{"formula": "monoclinic SnGeSe₃", "sg": "P2₁/c, no. 14", "xc": "rVV10", "cell volume per atom [Å³ per atom]": 28.5}
{"formula": "tetragonal Y-Co-Zn compound Y₃Co₂Zn (110) surface", "sg": "P4/mmm, no. 123", "case": "film 9.4 angstroms in thickness", "xc": "PBEsol", "surface energy [J m-2]": 1.27}
{"formula": "trigonal Mn-Ir-Al compound MnIr₃Al₂", "sg": "P3̄m1, no. 164", "xc": "r2SCAN", "cell volume per atom [Å³ per atom]": 13.6}
{"formula": "monoclinic Ag-Al compound AgAl (001) surface", "sg": "P2₁/m, no. 11", "case": "film 19.9 angstroms in thickness", "xc": "PBEsol", "surface energy [J m-2]": 1.13}
{"formula": "NbIr3", "sg": "P63/mmc", "xc": "MACE-MPA-0 (machine-learned potential)", "bulk elastic modulus [GPa]": 358}
{"formula": "MgSnN2", "case": "(100) film, about 9 Å thick ({10-10} on the underlying hexagonal axes), with Ge for the outermost Sn", "xc": "HSE06", "EA [eV]": 3.76}
{"formula": "Ti2MnIr2CoAl2", "sg": "P-4m2", "case": "neutral Co-on-Mn antisite, 32-atom cell", "xc": "PBEsol+DMFT", "largest long-lived d-shell local moment in the paramagnetic state [μ_B]": 1.339, "largest instantaneous d-shell magnetic moment [μ_B]": 2.246}
{"formula": "monoclinic calcium bismuth oxide (CaBiO₃)", "sg": "P2₁/c, no. 14", "case": "(010) surface plane, film 9.0 angstroms in thickness", "xc": "HSE06", "EA [eV]": 4.01}